## 4H-silicon carbide (space group #186), Mg_Si–H_i, 4H polytype, charge 0, spin 1/2, on the quasi-cubic site of Si, about C1 symmetry, nucleus: C with 4 Si at 1.88 to 1.90 Å, 2.84 Å from the atom with the most spin
DD-PBE0 on HSE06 geometries results
A_iso(¹³C): 10.1 MHz
dipolar part of the ¹³C hyperfine interaction, (A∥ − A_iso)/2: 10.5 MHz
atomic spin population (Voronoi partitioning): 0.091 electrons

## C (space group Fd-3m), interstitial H, charge 0, spin 1/2, about D3d symmetry, nucleus: C with 4 C at 1.52 to 1.54 Å, 3.68 Å from the atom with the most spin, mean of 6 alike
r2SCAN on HSE06 geometries results
remark: in a test radical the isotropic part was over 25% off the all-electron value
A_iso(¹³C): 9.56 MHz
dipolar part of the ¹³C hyperfine interaction, (A∥ − A_iso)/2: 0.91 MHz